Simulation summary

| compound | system | method | remark | adsorption energy with surface reaction, referenced to the gas-phase molecule (exothermic negative) [eV] |
|---|---|---|---|---|
| adsorbed XeF₂ on clean GaAs(110) | coverage 0.74 per nm², reacted: split into Xe (unbound), F (on Ga) and F (on As), 2 Xe-F bonds opened | rev-vdW-DF2//r²SCAN+rVV10 | the same calculation in r2SCAN+rVV10 missed its lab check | -4.59 |
| HCOOH adsorbed on fluorinated bixbyite Y2O3(111), with 3.1 bridging F per nm² | coverage 0.52 per nm², reacted: split into CHO2 (on Y) and H (on O), 1 O-H bond opened | ωB97M-V//r²SCAN+rVV10 | not checked against measurements; other products may be lower | -2.76 |
| SiH3(NMe2) adsorbed on bare 4H-SiC(11-20) | coverage 0.93 per nm², reacted: split into SiC2H8N (on C and Si) and H (on Si), 1 Si-H bond opened | rev-vdW-DF2//r²SCAN+rVV10 | the same calculation in r2SCAN+rVV10 missed its lab check; other products may be lower | -4.18 |
| MoCl₅ on the clean rutile TiO₂(110) surface | coverage 0.87 per nm², reacted: split into MoCl3 (on O and Ti) and 2 × Cl (on Ti), 2 Mo-Cl bonds opened | HSE06-D3//r²SCAN+rVV10 | not checked against measurements; depends on the slab's thickness; other products may be lower | -3.40 |
| clean monoclinic ZrO₂(-111) substrate after H₂Se adsorption | coverage 0.75 per nm², reacted: split into SeH (on Zr) and H (on O), 1 Se-H bond opened | rev-vdW-DF2//r²SCAN+rVV10 | not checked against measurements; other products may be lower | -1.40 |
| atomic N adsorbed on hydroxylated α-Al2O3(1-102), with 4.1 terminal OH and 4.1 bridging OH per nm² | coverage 0.82 per nm², reacted: NH (with H from the surface, on Al and O) | RPBE-D3//r²SCAN+rVV10 | not checked against measurements; other products may be lower | -2.57 |
| ZrCp(NMe2)3 adsorbed on bare TiN(111), ending in Ti | coverage 0.68 per nm², reacted: split into ZrC11H21N3 (on Ti) and 2 × H (on Ti), 3 C-H bonds opened and 1 Zr-H bond formed | vdW-DF2 | the same calculation in r2SCAN+rVV10 missed its lab check; other products may be lower | -5.73 |
| SiH₃(NiPr₂) on Si₀.₅Ge₀.₅(100)-(2×1):Cl, one Cl on every dimer atom | coverage 0.82 per nm², reacted: split into SiC6H16NCl (with Cl from the surface, unbound) and H (on Ge), 1 Si-H bond opened | RPBE-D3//r²SCAN+rVV10 | not checked against measurements; one random arrangement of the alloy; other products may be lower | -0.89 |
| HBr adsorbed on bare Si(111), with adatoms and rest atoms (2×2) | coverage 0.65 per nm², reacted: split into Br (on Si) and H (on Si), 1 Br-H bond opened | RPBE-D3//r²SCAN+rVV10 | the same calculation in r2SCAN+rVV10 missed its lab check; other products may be lower | -2.41 |
| acetylacetone (enol) adsorbed on bare β-Si3N4(10-10) | coverage 0.76 per nm², reacted: split into C5H7O2 (on Si) and H (on N), 1 O-H bond opened | ωB97M-V//r²SCAN+rVV10 | not checked against measurements; other products may be lower | -6.09 |
| OH adsorbed on α-cristobalite SiO2(101) with 4.9 Si-H per nm² | coverage 0.61 per nm², reacted: its O on 1 Si, H came loose from the slab, and in the surface 1 Si-H bond opened | r²SCAN+rVV10 | not checked against measurements; other products may be lower | -1.78 |
| clean monoclinic HfO₂(-111) substrate after SF₄ adsorption | coverage 0.76 per nm², reacted: split into SF3 (on Hf and O) and F (on Hf), 1 S-F bond opened | rev-vdW-DF2//r²SCAN+rVV10 | not checked against measurements; other products may be lower | -2.61 |